Calculated properties

PEt3 adsorbed on α-cristobalite SiO2(101) with 4.9 single silanols per nm² (coverage 0.61 per nm², intact) was studied in HSE06-D3//r2SCAN+rVV10 (remark: the same calculation in r2SCAN+rVV10 missed its lab check), where its adsorption energy (negative if bound) equals -0.96 eV.
Within r2SCAN+rVV10, SiHCl3 adsorbed on silicon (100)-(2×1) terminated with one F per dimer atom (molecular adsorbate, areal density 0.85 nm⁻²) (remark: not checked against measurements; at best metastable, as a reacted form is lower in r2SCAN+rVV10) is found to have an adsorption energy (negative if bound) of -0.33 eV.
Within HSE06-D3//r2SCAN+rVV10, Si2H6 on amorphous Al2O3 bearing 7.2 nm⁻² F (molecular adsorbate, areal density 0.90 nm⁻²) (remark: not checked against measurements; one small patch, and a learned potential made the glass; the surface is metastable, as it has a lower form) is found to have an adsorption energy (negative if bound) of -0.71 eV.
pyridine adsorbed on fluorinated monoclinic HfO2(-111), with 18.3 F per nm² (molecular adsorbate, areal density 0.76 nm⁻²) was studied in HSE06-D3//r2SCAN+rVV10 (remark: not checked against measurements; the surface is metastable, as it has a lower form; a bond of the surface opens), where its adsorption energy (negative if bound) equals -1.49 eV.
H2 adsorbed on Mo(110) precovered with 8.0 H per nm² (1.12 nm² cell) was studied in optB88-vdW//rev-vdW-DF2 (remark: the same calculation in rev-vdW-DF2 missed its lab check on clean surfaces; it may split as it lands), where its adsorption energy (negative if bound) equals -0.25 eV and its change in adsorption energy from the clean surface (positive if weaker) equals 0.11 eV.
cyclo-C(CH2CH3)CH2CH2CH2CH adsorbed on Ru(10-15) was studied in rev-vdW-DF2 (remark: this method missed its lab check), where its adsorption energy (negative if bound) equals -2.17 eV and its formation energy (against CH4(g) and H2(g)) equals 3.71 eV.